Simulation summary

At the LAK on r2SCAN geometries level, an In atom (bonded to 5 O at 2.09 to 2.22 Å) in amorphous oxide with a metal composition of In:Ga:Zn = 2:1:2 (undefected host, quenched structure no. 1) (remark: such values missed their lab check, which had only other elements; a learned potential made the glass) shows a QCC C_Q for In-115 of 180 MHz.
According to HSE06 on r2SCAN geometries, an In atom (bonded to 6 O; 3.87 Å from the defect) at interstitial H (charge -1; as H on metal; nearest metals In at 1.8 Å, Ga at 1.9 Å, Ga at 3.2 Å, In at 3.3 Å and Ga at 3.7 Å) in a-In-Ga-O (cation ratio In:Ga = 1:2) (remark: such values missed their lab check, which had only other elements; a learned potential made the glass; usually not the lowest form at this charge) has a QCC C_Q for In-115 of 173 MHz.